{"formula": "ScZr₅N₆", "sg": "No. 12", "case": "C_N (site 1 of 2), 1 out of 18", "xc": "GAM", "substitutional energy [eV]": 1.3}
{"formula": "Cs₃Te₂Se₂", "sg": "No. 2", "xc": "OFR2", "remark": "doubtful: it includes the strain energy of another functional's geometry", "ΔH_f [eV atom⁻¹]": -0.9}
{"formula": "Ti₂OF₅", "sg": "No. 44", "case": "N_O, 1 out of 4", "xc": "PBEsol", "electronic DOS in a window of about ±0.4 eV centered on the Fermi energy [states/eV per atom]": 0.380, "DOS spin polarization near E_F [%]": 51.71, "total spin moment m_s of the cell [μB]": 2.956, "maximum local spin moment [μB]": 0.344}
{"formula": "V₅CoPt₄", "sg": "No. 123", "case": "(110)-oriented surface, 3.8 Å thick layer", "xc": "r2SCAN", "work function φ [eV]": 4.7}
{"formula": "MnAu7", "sg": "I4/mmm", "case": "neutral Au vacancy (site 2 of 3), 32-atom cell", "xc": "HISS", "electronic DOS in a window of about ±0.4 eV centered on the Fermi energy [states/eV per atom]": 0.244, "total spin moment m_s of the cell [μB]": 0.091, "maximum local spin moment [μB]": 4.691}
{"formula": "In2Ga3AsSb4", "sg": "Imm2", "case": "neutral In vacancy (next to 2 As and 2 Sb), 30-atom cell, from the pure elements", "xc": "r2SCAN", "formation energy E_f [eV]": 2.8}
{"formula": "RbNaTa2O6", "sg": "P4/mmm", "case": "neutral H interstitial, 30-atom cell, from the pure elements", "xc": "SCAN", "remark": "doubtful: it includes the strain energy of another functional's geometry", "formation energy E_f [eV]": 1.0}
{"formula": "Mg₂Ir₃Sb", "case": "film with its surfaces parallel to the (101̄0) planes, thickness ≈ 8 Å, indices referred to the ordered cell, Zn substituted for the outermost Mg", "xc": "HSE06", "theoretical band gap [eV]": 0.0}
{"formula": "Ti₃IrO", "sg": "No. 63", "case": "(110)-oriented surface, 11.4 Å thick layer", "xc": "r2SCAN", "average nearest-neighbor distance [angstrom]": 2.164, "distance between the top and bottom atomic planes of the slab [angstrom]": 10.51, "separation of the closest pair of atoms [angstrom]": 1.977}
{"formula": "SrNi₂Si₂", "sg": "No. 139", "case": "V_Sr⁰, pure-element reservoirs, 25-atom supercell", "xc": "MS1", "remark": "doubtful: it includes the strain energy of another functional's geometry", "formation energy E_f [eV]": 3.5}
{"formula": "Cd2Zn3Hg3S2Te6", "sg": "C2", "xc": "WC", "remark": "doubtful: it includes the strain energy of another functional's geometry", "excess enthalpy over a mechanical mixture of Pmm2 CdHg₃STe₃ and Pmm2 CdZn₃STe₃ [meV per atom]": 2.164}
{"formula": "MgScPt4Si2", "sg": "Amm2", "case": "neutral Pt vacancy (site 2 of 2), 24-atom cell, from the pure elements", "xc": "HSE06", "remark": "doubtful: it includes the strain energy of another functional's geometry", "formation energy E_f [eV]": 2.5}
{"formula": "AlGaTeSe₄", "sg": "No. 82", "xc": "HSE06", "theoretical band gap [eV]": 2.3}
{"formula": "YWN₃", "sg": "No. 40", "case": "(010)-oriented surface, 7.2 Å thick layer", "xc": "HSE06", "ionization energy [eV]": 5.3}
{"formula": "RbK₂PtO₄", "sg": "No. 119", "case": "(100)-oriented surface, 6.3 Å thick layer", "xc": "r2SCAN", "work function φ [eV]": 4.0}
{"formula": "Zr2MoGe2", "sg": "P4/mbm", "case": "(100) surface, 10.2 Å film", "xc": "LDA", "electronic DOS in a window of about ±0.2 eV centered on the Fermi energy [states/eV per atom]": 0.857}
{"formula": "La₂PdPtGa₄Al₈", "sg": "No. 139", "xc": "r2SCAN", "cell volume per atom [Å³/atom]": 19}
{"formula": "HfFePtAl", "sg": "No. 216", "case": "(110)-oriented surface, 8.7 Å thick layer", "xc": "mBEEF", "total magnetic moment per atom [μB/atom]": 0.4}
{"formula": "Zr2ZnN", "sg": "P63/mmc", "case": "neutral N vacancy, 32-atom cell", "xc": "r2SCAN", "average outward displacement of the defect's nearest neighbors [angstrom]": 0.061, "maximum host-atom displacement [angstrom]": 0.062}
{"formula": "Sr2IrO3", "case": "(100) film, about 7 Å thick (on the ordered crystal's own axes), with Rh for the outermost Ir", "xc": "optB88-vdW", "total magnetic moment per atom [μB/atom]": 0.0}
{"formula": "perovskite barium tin oxide", "case": "Cu_Sn, 1 out of 7", "xc": "PET-OMat-S (machine-learned potential)", "substitutional energy [eV]": 5.5}
{"formula": "Ca₂PtPdSn₄", "sg": "No. 38", "xc": "HSE06", "electronic DOS in a window of about ±0.4 eV centered on the Fermi energy [states/eV per atom]": 0.278}
{"formula": "Ti₂Ru", "sg": "No. 63", "xc": "BEEF-vdW", "electronic DOS in a window of about ±0.2 eV centered on the Fermi energy [states/eV per atom]": 0.811}
{"formula": "HgBiAs", "sg": "No. 160", "case": "(112̄0)-oriented surface, 10.0 Å thick layer", "xc": "optB86b-vdW", "ionization energy [eV]": 4.3}
{"formula": "Pt₄SeS₇", "sg": "No. 6", "xc": "rev-vdW-DF2", "ΔH_f [eV atom⁻¹]": -0.5}
{"formula": "B2 IrAl", "xc": "rev-vdW-DF2", "electronic DOS in a window of about ±0.4 eV centered on the Fermi energy [states/eV per atom]": 0.377}
{"formula": "W₃RhB₃", "sg": "No. 63", "case": "Bᵢ⁰, periodic cell with 42 atoms", "xc": "r²SCAN+SOC", "electronic DOS in a window of about ±0.4 eV centered on the Fermi energy [states/eV per atom]": 0.361}
{"formula": "Be2Hf", "sg": "P6/mmm", "case": "(11-20) surface, 7.5 Å film", "xc": "r2SCAN", "work function φ [eV]": 4.4}
{"formula": "LaHfAu₂Ga₂", "sg": "No. 187", "case": "(112̄0)-oriented surface, 4.4 Å thick layer", "xc": "HSE06", "work function φ [eV]": 4.1}
{"formula": "TaPd2", "sg": "Immm", "xc": "r²SCAN+SOC", "electronic DOS in a window of about ±0.2 eV centered on the Fermi energy [states/eV per atom]": 0.559, "average v_F [10⁵ m/s]": 5.247}
{"formula": "antifluorite potassium hexabromoiridate(IV)", "case": "(111)-oriented surface, 11.7 Å thick layer", "xc": "r2SCAN", "work function φ [eV]": 6.1}
{"formula": "Pb₃Sn₂HgTe₆", "sg": "No. 6", "case": "V_Sn⁰ (site 1 of 2), periodic cell with 24 atoms", "xc": "HSE12", "electronic DOS in a window of about ±0.4 eV centered on the Fermi energy [states/eV per atom]": 0.281}